Simulation summary

Formula	Symmetry	System	Theory	Isotropic part of the beryllium-9 hyperfine coupling tensor [MHz]	⁹Be dipolar HFC constant A_dip (A∥ = A_iso + 2A_dip) [MHz]	Beryllium-9 nuclear quadrupole coupling constant (NQCC) [MHz]	Local spin population from Voronoi analysis [electrons]
beta-Ga2O3	C2/m	Li_Ga–Be_Ga, charge 0, spin 1/2, on the Ga site with 4 O at a mean 1.84 Å and the Ga site with 4 O at a mean 1.84 Å, about C1 symmetry, nucleus: Be with 3 O at 1.61 to 1.65 Å, part of the defect, 3.09 Å from the atom with the most spin	PBEsol on HSE06 geometries	1.81	-0.71	1.61	-0.002